[HSE06+D3] pyrochlore Bi2Sn2O7 (Fd-3m): calculated VBM–CBM gap = 3.9 eV [expt.: Bi2Sn2O7 (phase not stated): optical gap 2.75 eV (Tauc plot, hydrothermal powder, UV-vis diffuse reflectance)]
[HSE] monoclinic Ga5As3Te3 (Pc): calculated VBM–CBM gap = 0.7 eV